Calculated properties

r²SCAN predicts that Ni9S8 (Fm-3m) has a mean Bader charge on nickel atoms of 0.54 e and a mean Bader charge on sulfur atoms of -0.61 e.

r²SCAN+rVV10 gives Cs3YU2Se6 (C2/m) an energy above the convex hull of 4 meV per atom, an atomisation energy per atom of 4.67 eV atom⁻¹, a density of 5.97 g/cc and a formation energy E_f calculated with spin–orbit coupling (SOC) of -1.742 eV atom⁻¹.

r²SCAN predicts that LaY2Fe (Pnma, no. 62) has a principal EFG component V_zz at the Fe site of 4.72 ×10²¹ V/m² and an EFG asymmetry (Fe) of 0.12.

r²SCAN+rVV10 predicts that MnSnSe4 (C2/m, no. 12) has a calculated energy band gap of 0.00 eV.

r²SCAN gives PdAuSe4 (P2/m) a plasma frequency of 3.36 eV, a root-mean-square Fermi velocity of 4.68 ×10⁵ m/s, a product of electrical resistivity ρ and carrier mean free path λ of 21.9 ×10⁻¹⁶ Ω m², a lowest plasma frequency ω_p of 2.56 eV, a largest principal value of ω_p of 3.73 eV and a product of bulk resistivity and mean free path (ρ_0λ) along the optimal axis of 18.0 ×10⁻¹⁶ Ω m².

r²SCAN+rVV10 predicts that La6CP2Se3 (C2/m, no. 12) has a mean atomic volume of 26.8 A^3/atom.

r²SCAN + SOC predicts that ZrSeSI2 (P-1, no. 2) has a r2SCAN gap with SOC of 1.40 eV.

r²SCAN gives SnNb(PO4)3 (R3c) an effective hole mass parallel to the ab plane of 4.1 mₑ and a hole effective mass along the c axis of 7.0 mₑ.